orthorhombic perovskite lanthanum indate, indium–lanthanum anti-site defect pair, charge: 0 by r2SCAN => total energy change on exchanging the positions of two nearby atoms 2.12 eV